First-principles data

monoclinic GeSiO4 [P21/c], +1.5% [001] uniaxial strain
functional: DFT (LDA)
conduction-band effective mass: 0.37 m_0

rhombohedral GaAlO3 [R3c]
functional: WC
conduction-band effective mass: 0.33 m_0